SOGGA predicts that YInTe<sub>2</sub> [R-3m, no. 166] has a V/N of 31.3 Å3/atom.
MS-PBEl predicts that Na<sub>3</sub>H<sub>2</sub>At [I4/mmm, no. 139] ((001)-plane biaxial strain: -2%) has a computed energy band gap of 3.96 eV.
DFT (PBEsol) predicts that ordered AlAs<sub>0.4</sub>Sb<sub>0.6</sub> [R-3m, no. 166] (-3% (11-20) biaxial strain, out-of-plane dimension fixed) has a DOS within ~0.2 eV of E<sub>F</sub> of 0.389 states/eV per atom, an energy difference ΔE with respect to the unstrained lattice of 21.62 meV atom⁻¹ and an avg. in-plane stress (+ = tension) of -5.922 GPa.
r²SCAN+D3(BJ) predicts that Sc<sub>3</sub>H<sub>2</sub>FBr<sub>3</sub>I<sub>3</sub> [Cm, no. 8] has a V/N of 22.1 Å3/atom.
HSE06 hybrid DFT gives NaScO<sub>2</sub> [I-42d, no. 122] a computed energy band gap of 5.42 eV.
DFT (PBEsol) gives Zr3InN [Pmmm] a lowest zone-center optical phonon frequency (negative if imaginary) of 93.61 cm-1, an electron-phonon coupling constant λ of 0.799 and a mean free path of electrons at 300 K of 3.117 nm.
HSE06 hybrid DFT predicts that YZrCu<sub>2</sub>Sn<sub>2</sub> [P-6m2, no. 187] has a V/N of 20.3 Å3/atom.
r2SCAN meta-GGA gives Ag<sub>2</sub>B<sub>2</sub>Te<sub>2</sub>SSe [C2, no. 5] a CBM effective mass of 0.25 m₀.
MACE-MPA-0 (machine-learned potential) gives MnZnCo<sub>2</sub>Se<sub>4</sub> [P-42m, no. 111] (remark: doubtful: it relaxed to a cell whose proportions differ from the given one's by over 8%) a polycrystalline shear wave velocity of 1.662 km s⁻¹ and a Debye temperature derived from elastic moduli of 200.8 K.
r2SCAN meta-GGA predicts that Al<sub>6</sub>P<sub>5</sub>As [C222, no. 21] ([010] axis strained uniaxially by +2.4%) has an energy difference ΔE with respect to the unstrained lattice of 3.526 meV atom⁻¹ and a uniaxial stress (tension positive) of 2.320 GPa.
LDA (VWN) predicts that Be<sub>4</sub>IrAl [F-43m, no. 216] has a CBM effective mass of 0.21 m₀.
GLLB-SC gives Hf3SnO8 [I-42m] a computed energy band gap of 6.63 eV.
DFT (PBEsol) predicts that LaAlGe<sub>2</sub> [P-3m1, no. 164] has a lowest zone-center optical phonon frequency (negative if imaginary) of 69.22 cm-1, a phonon-induced electrical resistivity parallel to the basal plane at 300 K of 51.00 micro-ohm cm, a phonon contribution to the c-axis resistivity at 300 K of 253.1 micro-ohm cm, an electron-phonon coupling constant λ of 0.712 and a mean free path of electrons at 300 K of 3.638 nm.
DFT (PBEsol) predicts that InGa3P3Sb [P3m1] has a lowest zone-center optical phonon frequency (negative if imaginary) of 40.90 cm-1, an average lattice thermal conductivity at 300 K of 19.54 W/mK, a 300 K lattice thermal conductivity (LTC) transverse to the c axis of 22.37 W/mK and a mean phonon thermal conductivity κ<sub>ph</sub> at 300 K, excluding phonon-isotope scattering of 19.95 W/mK.
r²SCAN+SOC gives YV<sub>2</sub>Ga<sub>2</sub> [I4/mmm, no. 139] (under 20 GPa) a V/N of 15.3 Å3/atom.
r²SCAN+D3(BJ) gives ordered Hf<sub>0.25</sub>Zr<sub>0.75</sub>I<sub>2</sub> [R3m, no. 160] a CBM effective mass of 0.53 m₀.
DFT (PBEsol) predicts that Zr<sub>2</sub>Mo<sub>3</sub>N<sub>5</sub> [P-6m2, no. 187] has a computed energy band gap of 0.00 eV.
DFT (PBEsol) gives LaAuGa<sub>2</sub>Al<sub>4</sub> [P4/mmm, no. 123] a lowest zone-center optical phonon frequency (negative if imaginary) of 66.96 cm-1, a phonon-induced electrical resistivity parallel to the basal plane at 300 K of 25.95 micro-ohm cm, a phonon contribution to the c-axis resistivity at 300 K of 37.99 micro-ohm cm, an electron-phonon coupling constant λ of 0.330 and a mean free path of electrons at 300 K of 9.854 nm.
DFT (PBEsol) predicts that LuAlO<sub>3</sub> [P2<sub>1</sub>/m, no. 11] has a Debye temperature derived from elastic moduli of 452.6 K.
DFT (PBEsol) gives Na<sub>2</sub>MnSnI<sub>6</sub> [R3, no. 146] a bulk elastic modulus of 21 GPa.
DFT (PBEsol) gives Ca<sub>2</sub>PbSe<sub>3</sub> [P-3m1, no. 164] a lowest zone-center optical phonon frequency (negative if imaginary) of 57.50 cm-1, a mean high-frequency relative permittivity of 7.799, an average lattice thermal conductivity at 300 K of 2.225 W/mK, a 300 K lattice thermal conductivity (LTC) transverse to the c axis of 2.367 W/mK, a lattice contribution to the c-axis thermal conductivity at 300 K of 1.940 W/mK and a mean phonon thermal conductivity κ<sub>ph</sub> at 300 K, excluding phonon-isotope scattering of 2.257 W/mK.
r2SCAN meta-GGA predicts that AgLiTe [Pnma, no. 62] (at the lattice parameters of NaLiTe) (remark: without LO-TO splitting) has a highest-frequency Γ mode without LO–TO splitting of 317 cm-1.
DFT (PBEsol) gives ZrTi3Zn4 [P4mm] a DOS within ~0.2 eV of E<sub>F</sub> of 0.780 states/eV per atom, a Voigt–Reuss–Hill shear modulus of 53.04 GPa, a Hill-averaged Young's modulus of 137.4 GPa, a stiffness matrix element C11 of 161.8 GPa, a stiffness matrix element C12 of 71.23 GPa and a stiffness matrix element C13 of 95.14 GPa.
DFT (PBEsol) predicts that InZnGa<sub>6</sub> [P4/mmm, no. 123] has a V/N of 18.3 Å3/atom.
DFT (PBEsol) gives YAgSe<sub>2</sub> [C2/m, no. 12] an ε(0) of 15.3.
DFT (PBEsol) predicts that SbNO [Cc, no. 9] ((001)-plane biaxial strain: -0.5%) has a lowest zone-center optical phonon frequency (negative if imaginary) of 128.7 cm-1, a mean high-frequency relative permittivity of 4.386 and a n<sub>∞</sub> (orientational average) of 2.094.
N12-SX predicts that Zr<sub>2</sub>MgAl [Cmmm, no. 65] has a computed energy band gap of 0.00 eV.
DFT (PBEsol) predicts that Au<sub>3</sub>VSe<sub>4</sub> [P-43m, no. 215] (remark: doubtful) has a mean high-frequency relative permittivity of 10.42 and a n<sub>∞</sub> (orientational average) of 3.228.
optPBE-vdW predicts that Pb<sub>2</sub>SnS<sub>2</sub>Se [P3m1, no. 156] has a V/N of 27.8 Å3/atom.
PBE0 gives Ba4CaTe5 [I4/mmm] (+2.4% biaxial strain in the (110) plane) a V/N of 43.4 Å3/atom.
GAM gives Cd<sub>2</sub>HgCu<sub>2</sub>S<sub>5</sub> [R3m, no. 160] a DOS within ~0.2 eV of E<sub>F</sub> of 0.678 states/eV per atom.
DFT-LDA predicts that Na<sub>2</sub>NiBr<sub>5</sub> [I4mm, no. 107] has a magnetization M of 0.12 μ_B/atom.